Simulation summary

At the GGA-PBEsol level, V at the coincidence interface of Cu(111) with Ru(0001) (one solute atom per 0.72 nm², matched at 13:12 surface cells, rotated by 16.1°, Ru strained by -2.7% and -2.7%) (remark: not checked against measurements; an idealized interface, with no sites tried inside the Ru) shows an energy change on moving the solute from a substitutional site in bulk Cu to the most stable segregation site of -1.11 eV.
According to RPBE on rescaled r²SCAN geometries, the sulfur interstitial in cubic Sc-Al compound ScAl (Pm-3m, #221) (energetically preferred site, S with 2 Al and 4 Sc neighbors, referenced to S2 gas) (remark: not checked against measurements) has a heat of solution without zero-point correction of -0.69 eV and a ΔE_sol (with r2SCAN ZPE correction) of -0.64 eV.
According to LAK on r²SCAN geometries, an O atom (bonded to 3 Ga; 2.34 Å from the defect) at an O vacancy holding one H (charge +1; as H on metal; the missing O was bonded to 2 Ga and 1 Zn; nearest metals Ga at 2.1 Å, Zn at 2.3 Å, Ga at 2.4 Å, Ga at 3.0 Å and Zn at 3.2 Å) in Ga-Zn-O in the amorphous phase (Ga:Zn at. ratio 1:2) (remark: such values missed their lab check; a learned potential made the glass; includes a lasting rearrangement of the glass) has a ¹⁷O quadrupole coupling constant (C_Q) of 5.23 MHz.
At the optB88-vdW on rev-vdW-DF2 geometries level, an ordered monolayer of the carboxylic acid C19H38O2 (R-COOH → RCOO* + H*, R = octadecyl, H* on a surface anion) on bare RuO2(110) (5.1 molecules per nm², 2 per cell) (remark: this kind of calculation missed its lab check; r2SCAN+rVV10's magnetism here may be an artefact; such changes were mostly too negative; noisy by about 0.05 eV; not every molecule is bonded to the surface; protons moved, so the layer isn't quite the equation's product; without spin, though the layer may be magnetic) shows a change in work function after coating (Δφ) of -1.18 eV.
At the PBE0-D3(BJ) on r²SCAN+rVV10 geometries level, the reaction Si-O + HBr → Si-Br + H-O of one molecule with one Si-O bond in normal-density amorphous SiO2 generated by bond switching (one scissile bond of 1.64 Å selected for a low-lying transition state, with 4 O around the target Si and 2 Si around the leaving O, whose other bond is at 113° to it) (remark: not checked against measurements; the glass is a bond-switching model) shows a reactant complex energy with respect to the isolated molecule and the empty glass of -0.26 eV.
At the r²SCAN ΔSCF on r²SCAN+rVV10 geometries level, an N atom (bonded to 2 C and Si, and to Hf of the surface; one of 2 alike) of intact adsorbed SiH2(NEt2)2 on hydroxylated monoclinic HfO2(-111), with 2.3 terminal OH and 2.3 bridging OH per nm² (coverage 0.57 per nm²) (remark: its lab check passed, but had no case like this) shows an EB(N 1s) (adsorbate-free surface E_vac = 0, calibrated to one experimental line) of 402.83 eV.
According to r²SCAN+rVV10, Mg/W co-substituted Pca2₁ Hf0.5Zr0.5O2 (Mg on 3.12% of cation sites, W on 3.12% of cation sites) (stress-free, one Hf15Zr15MgWO64 SQS, most favourable unconstrained ferroelectric reversal path identified in a cell of 32 f.u.) (remark: not checked against measurements) has a ferroelectric switching barrier of 40.7 meV per formula unit.
At the r²SCAN with semicore states level, a Ga atom (bonded to 4 O at 1.79 to 1.87 Å) in non-crystalline Ga2O3 (quenched structure 8, no defects) (remark: such values missed their lab check; a learned potential made the glass) shows a ⁷¹Ga C_Q of 27.3 MHz.
According to r²SCAN molecular dynamics, one impact of a neutral 50 eV Ar atom on fluorine-terminated silicon (100) in the 2×1 reconstruction (one F at each end of every dimer) (0° incidence, aimed 0.1 Å from the midpoint of the widest opening between the uppermost atoms, line of flight 1.89 Å from a Si atom lying 1.2 Å beneath the top and 0.15 Å from another Si atom lying 2.5 Å beneath the top, T_slab = 0 K, depths below the topmost host atom (negative above)) (remark: the slab is thin for this impact; one trajectory, not a mean) has an instantaneous penetration depth of the projectile at 0.8 fs of -3.39 angstrom, an instantaneous penetration depth of the projectile at 5 fs of -2.74 angstrom, an instantaneous penetration depth of the projectile at 9.2 fs of -2.09 angstrom, an instantaneous penetration depth of the projectile at 13.4 fs of -1.44 angstrom, an instantaneous penetration depth of the projectile at 17.6 fs of -0.79 angstrom and an instantaneous penetration depth of the projectile at 21.8 fs of -0.14 angstrom.
According to rev-vdW-DF2 with spin-orbit coupling, a bilayer of GaSe-type GaInSe2 (Se-Ga-In-Se from the bottom) on SnSe2 in AbC BaaB stacking (stacking sequence read from the bottom up, capital letters denote anions, lattice-matched by strain) (remark: not checked against measurements) has an Ev(Γ) vs. top-surface vacuum level of -6.041 eV, a VBM weight on layer 1 from the bottom of 0.00 %, a VBM weight on layer 2 from the bottom of 100 %, a vacuum-aligned CBM at M (top-side vacuum reference) of -5.716 eV, a proportion of the conduction-band-edge state localised in layer 1 from the bottom of 98 % and a proportion of the conduction-band-edge state localised in layer 2 from the bottom of 2 %.
According to r²SCAN, a Zn atom (bonded to 3 O; to 4 O without the defect; 2.84 Å from the defect) at an O vacancy with one H 2.5 Å away (charge -1; as H on metal; the missing O was bonded to 1 In and 2 Zn; the metals nearest to the vacant site are Zn at 1.2 Å, In at 1.9 Å, Zn at 2.8 Å, Ga at 3.1 Å and Ga at 3.4 Å) in amorphous InGaZnO4 of low density (5.24 g/cm³) (remark: not checked against measurements; a learned potential made the glass; metals trap two of the electrons, and in HSE06 such forms are almost never as stable as charge +1; without the cell's charged background, about 0.2 eV higher per unit of positive charge; with the core hole its sign may differ) has an initial-state chemical shift of the Zn 1s binding energy from its mean in the defect-free film of 1.05 eV and an initial-state Zn 1s core-level shift (CLS) from the same atom's binding energy in the pristine structure of 1.26 eV.
At the rev-vdW-DF2 level, Ti(NH3)CpCl adsorbed on N/Ti-terminated TiN(100) shows a shortest Ti-N distance (adsorbate Ti, surface N) of 2.02 angstrom, a d_min(Ti_ads-Ti_surf) of 2.94 angstrom, a shortest Cl-Ti distance (adsorbate Cl, surface Ti) of 2.55 angstrom, a longest Ti–C bond in the adsorbed species of 2.40 angstrom, a longest C–C bond in the adsorbed species of 1.44 angstrom and a d_Ti–Cl of the adsorbed species of 2.42 angstrom.